{"formula": "gaseous ScCl3(PMe3)⁻", "case": "doublet, anion of: trichloro(trimethylphosphine)scandium", "xc": "ωB97X-D3(BJ)", "Hirshfeld charge on the Sc atom [e]": 0.14, "least positive Hirshfeld charge on one Cl atom [e]": -0.42, "most positive Hirshfeld charge on one Cl atom [e]": -0.39, "Hirshfeld charge on the trimethylphosphine ligand [e]": 0.05, "Hirshfeld spin population on the Sc atom": 0.81, "lowest Hirshfeld spin population on one Cl atom": 0.02}
{"formula": "gaseous ScH(tBu)2⁻", "case": "doublet, rearranged, anion of: bis(tert-butyl)hydridoscandium", "xc": "ωB97X-D3(BJ)", "Hirshfeld charge on the Sc atom [e]": 0.11, "Hirshfeld spin population on the Sc atom": 0.86}